Mg7Zn2Ga2 (space group C2/m) by r2SCAN meta-GGA → volumetric mass density 3.41 g/cc
K7Fe5S10 (space group #15) by r2SCAN meta-GGA → ΘCW -645 K
TiCr (space group #194) by r2SCAN meta-GGA → avg. Bader charge (Ti) 0.93 e, avg. Bader charge (Cr) -0.93 e
C8H24O4P2S (space group #137) by r2SCAN+rVV10 → Bader volume averaged over C sites 12.7 Å³, Bader volume averaged over H sites 5.4 Å³, Bader volume averaged over P sites 6.2 Å³, Bader volume averaged over O sites 17.4 Å³, Bader volume averaged over S sites 3.6 Å³
C5H8N4O6 (space group #2) by r2SCAN+rVV10 → E_hull 311 meV atom⁻¹, cohesive energy of the solid 4.54 eV per atom, volumetric mass density 1.78 g/cc
HfFe (space group #221) by r2SCAN meta-GGA → DOS at EF 0.34 per eV per atom
Tl2ThSe3 (space group #12) by r2SCAN+rVV10 → CBM effective mass 0.76 m0
K2Sc2ZrTe6 (space group C2/m) by r2SCAN shifted to the HSE06 gap + SOC → RI (λ = 589 nm, ⊥ ab plane) 2.96, real part of the refractive index for E ∥ b at 589 nm 3.53, a-axis refractive index at 589 nm 3.54
C20H20Cl2CoN4O10 (space group #2) by r2SCAN+rVV10 shifted to the HSE06 gap → refractive index extrapolated to infinite wavelength 1.70, electronic contribution to the dielectric constant 2.91, index of refraction at 589 nm 1.74, long-wavelength refractive-index anisotropy 0.317, Δn(589 nm) 0.353, Abbe number Vd 30
V4OF11 (space group #1) by r2SCAN+U → volume per atom 12.5 Å³ per atom
Na2InGaTe4 (space group I-4) by r2SCAN+rVV10 → Ga–Te nearest-neighbor distance 2.61 Å, In–Te nearest-neighbor distance 2.79 Å, Na–Te nearest-neighbor distance 3.06 Å
Ba2Ag5Ga4 (space group Fmmm) by r2SCAN meta-GGA → zz component of the Ba electric-field-gradient tensor in its principal axis system 5.51 ×10²¹ V/m², Ba quadrupolar asymmetry parameter ηQ 0.54, magnitude of the Ba quadrupole coupling constant 31.4 MHz, max. NQR freq. (Ba) 16.5 MHz, zz component of the Ga electric-field-gradient tensor in its principal axis system -6.61 ×10²¹ V/m², Ga quadrupolar asymmetry parameter ηQ 0.36